Simulation summary

Q: What does binary-encounter-Bethe (BEB) theory on G0W0 levels//ωB97X-D3(BJ) give for gaseous Mg(OAc) (name: (acetato)magnesium) (remark: not checked against measurements)?
A: The total ionization cross section at an incident electron energy of 50 eV is 10.1 Å², the total ionization cross section at an incident electron energy of 70 eV is 10.6 Å², the total ionization cross section at an incident electron energy of 100 eV is 10.4 Å², the total ionization cross section at an incident electron energy of 200 eV is 8.36 Å², the total ionization cross section at an incident electron energy of 500 eV is 4.99 Å² and the total ionization cross section at an incident electron energy of 1000 eV is 3.05 Å².

Task: estimate the binary-encounter-Bethe (BEB) theory on G0W0 levels//ωB97X-D3(BJ) result for gaseous Ta(NEt2)2 (name: bis(diethylamido)tantalum) (remark: not checked against measurements).
Answer: total ionization cross section at an incident electron energy of 50 eV 35.8 Å², total ionization cross section at an incident electron energy of 70 eV 36.9 Å², total ionization cross section at an incident electron energy of 100 eV 35.3 Å², total ionization cross section at an incident electron energy of 200 eV 27.4 Å², total ionization cross section at an incident electron energy of 500 eV 15.8 Å² and total ionization cross section at an incident electron energy of 1000 eV 9.52 Å²